Calculated properties

| formula | symmetry | case | theory | remark | result |
|---|---|---|---|---|---|
| CoSi2 | Fm-3m | vacancies created by randomly removing Si atoms, 12.1 per 100 lattice sites, or 18% of the Si sites | DFT (PBEsol) | the lattice partly rebuilt itself on relaxing; a cell changed shape, which a film might not allow; not fully relaxed | root-mean-square displacement of atoms from their ideal lattice positions 0.59 Å; largest principal strain against the perfect crystal at equal volume (in any cell, uncertain by up to 2 points) 9.5 % |
| Ni5Al3 | Cmmm | randomly placed Ni vacancies, 6.2 per 100 lattice sites, or 10% of the Ni sites | DFT (PBEsol) | a cell changed shape, which a film might not allow | root-mean-square displacement of atoms from their ideal lattice positions 0.13 Å; largest principal strain against the perfect crystal at equal volume (in any cell, uncertain by up to 2 points) 6.0 % |
| Al3Sc | Pm-3m | randomly placed interstitial H atoms, 2.9 per 100 lattice sites, begun on the site that a learned potential chose | DFT (PBEsol) | the interstitials may not be on their most stable site | root-mean-square displacement of atoms from their ideal lattice positions 0.05 Å; largest principal strain against the perfect crystal at equal volume (in any cell, uncertain by up to 2 points) 0.2 %; mean number of aluminum neighbours around an interstitial 3; mean number of scandium neighbours around an interstitial 1 |
| NbSi2 | P6222 | random substitution of niobium by silicon, 12.2 per 100 lattice sites, or 37% of the Nb sites | DFT (PBEsol) | the lattice partly rebuilt itself on relaxing | root-mean-square displacement of atoms from their ideal lattice positions 0.51 Å; largest principal strain against the perfect crystal at equal volume (in any cell, uncertain by up to 2 points) 1.1 % |
| W2N | I41/amd | randomly placed H atoms on N sites, 6.2 per 100 lattice sites, or 19% of the N sites | DFT (PBEsol) | - | root-mean-square displacement of atoms from their ideal lattice positions 0.07 Å; largest principal strain against the perfect crystal at equal volume (in any cell, uncertain by up to 2 points) 1.5 % |
| Ta2N | P-3m1 | random substitution of tantalum by aluminum, 12.1 per 100 lattice sites, or 18% of the Ta sites | DFT (PBEsol) | - | root-mean-square displacement of atoms from their ideal lattice positions 0.07 Å; largest principal strain against the perfect crystal at equal volume (in any cell, uncertain by up to 2 points) 2.0 % |
| WC | P-6m2 | random substitution of carbon by boron, 11.8 per 100 lattice sites, or 24% of the C sites | DFT (PBEsol) | - | root-mean-square displacement of atoms from their ideal lattice positions 0.02 Å; largest principal strain against the perfect crystal at equal volume (in any cell, uncertain by up to 2 points) 0.4 % |
| MoSi2 | I4/mmm | vacancies created by randomly removing Mo atoms, 3.2 per 100 lattice sites, or 10% of the Mo sites | DFT (PBEsol) | - | root-mean-square displacement of atoms from their ideal lattice positions 0.06 Å; largest principal strain against the perfect crystal at equal volume (in any cell, uncertain by up to 2 points) 0.5 % |
| RhSi | Pnma | vacancies created by randomly removing Rh atoms, 6.0 per 100 lattice sites, or 12% of the Rh sites | DFT (PBEsol) | - | root-mean-square displacement of atoms from their ideal lattice positions 0.10 Å; largest principal strain against the perfect crystal at equal volume (in any cell, uncertain by up to 2 points) 2.1 % |
| NiSi2 | Fm-3m | random substitution of silicon by germanium, 2.9 per 100 lattice sites, or 4% of the Si sites | DFT (PBEsol) | - | root-mean-square displacement of atoms from their ideal lattice positions 0.03 Å; largest principal strain against the perfect crystal at equal volume (in any cell, uncertain by up to 2 points) 0.5 % |
| TiSi | Pnma | random substitution of titanium by silicon, 3.1 per 100 lattice sites, or 6% of the Ti sites | DFT (PBEsol) | - | root-mean-square displacement of atoms from their ideal lattice positions 0.12 Å; largest principal strain against the perfect crystal at equal volume (in any cell, uncertain by up to 2 points) 0.9 % |
| TaC | Fm-3m | random substitution of tantalum by molybdenum, 2.9 per 100 lattice sites, or 6% of the Ta sites | DFT (PBEsol) | - | root-mean-square displacement of atoms from their ideal lattice positions 0.02 Å; largest principal strain against the perfect crystal at equal volume (in any cell, uncertain by up to 2 points) 0.2 % |
| RhAl | Pm-3m | randomly placed Cu atoms on Al sites, 2.8 per 100 lattice sites, or 6% of the Al sites | DFT (PBEsol) | - | root-mean-square displacement of atoms from their ideal lattice positions 0.02 Å; largest principal strain against the perfect crystal at equal volume (in any cell, uncertain by up to 2 points) 0.1 % |
| Ti | P63/mmc | randomly placed interstitial H atoms, 3.1 per 100 lattice sites | DFT (PBEsol) | - | root-mean-square displacement of atoms from their ideal lattice positions 0.02 Å; largest principal strain against the perfect crystal at equal volume (in any cell, uncertain by up to 2 points) 0.4 %; mean number of titanium neighbours around an interstitial 6 |
| Ta | Im-3m | random substitution of tantalum by aluminum, 12.0 per 100 lattice sites | DFT (PBEsol) | - | root-mean-square displacement of atoms from their ideal lattice positions 0.07 Å; largest principal strain against the perfect crystal at equal volume (in any cell, uncertain by up to 2 points) 0.7 % |
| AlCu | C2/m | random substitution of copper by aluminum, 6.0 per 100 lattice sites, or 12% of the Cu sites | DFT (PBEsol) | - | root-mean-square displacement of atoms from their ideal lattice positions 0.09 Å; largest principal strain against the perfect crystal at equal volume (in any cell, uncertain by up to 2 points) 0.9 % |
| AlMo3 | Pm-3n | randomly distributed O interstitials, 6.2 per 100 lattice sites | DFT (PBEsol) | - | root-mean-square displacement of atoms from their ideal lattice positions 0.14 Å; largest principal strain against the perfect crystal at equal volume (in any cell, uncertain by up to 2 points) 0.9 %; mean number of aluminum neighbours around an interstitial 1; mean number of molybdenum neighbours around an interstitial 3.4 |
| AlTi | P4/mmm | disorder due to antisite defects, long-range order parameter 0.90, where 1 is ordered and 0 random | DFT (PBEsol) | - | root-mean-square displacement of atoms from their ideal lattice positions 0.04 Å; largest principal strain against the perfect crystal at equal volume (in any cell, uncertain by up to 2 points) 1.1 % |
| TiN | Fm-3m | vacancies created by randomly removing Ti atoms, 5.8 per 100 lattice sites, or 12% of the Ti sites | DFT (PBEsol) | - | root-mean-square displacement of atoms from their ideal lattice positions 0.11 Å; largest principal strain against the perfect crystal at equal volume (in any cell, uncertain by up to 2 points) 0.2 % |
| Al | Fm-3m | randomly distributed H interstitials, 2.9 per 100 lattice sites | DFT (PBEsol) | - | root-mean-square displacement of atoms from their ideal lattice positions 0.05 Å; largest principal strain against the perfect crystal at equal volume (in any cell, uncertain by up to 2 points) 0.2 %; mean number of aluminum neighbours around an interstitial 4 |
| Co | P63/mmc | randomly placed P atoms on Co sites, 12.0 per 100 lattice sites, begun with parallel moments | DFT (PBEsol) | - | root-mean-square displacement of atoms from their ideal lattice positions 0.19 Å; largest principal strain against the perfect crystal at equal volume (in any cell, uncertain by up to 2 points) 1.0 % |
| WSi2 | I4/mmm | random substitution of silicon by germanium, 5.8 per 100 lattice sites, or 9% of the Si sites | DFT (PBEsol) | - | root-mean-square displacement of atoms from their ideal lattice positions 0.02 Å; largest principal strain against the perfect crystal at equal volume (in any cell, uncertain by up to 2 points) 0.1 % |
| ZrN | Fm-3m | random substitution of nitrogen by hydrogen, 5.8 per 100 lattice sites, or 12% of the N sites | DFT (PBEsol) | - | root-mean-square displacement of atoms from their ideal lattice positions 0.03 Å; largest principal strain against the perfect crystal at equal volume (in any cell, uncertain by up to 2 points) 0.2 % |
| Rh | Fm-3m | randomly distributed B interstitials, 2.9 per 100 lattice sites | DFT (PBEsol) | - | root-mean-square displacement of atoms from their ideal lattice positions 0.06 Å; largest principal strain against the perfect crystal at equal volume (in any cell, uncertain by up to 2 points) 0.1 %; mean number of rhodium neighbours around an interstitial 6 |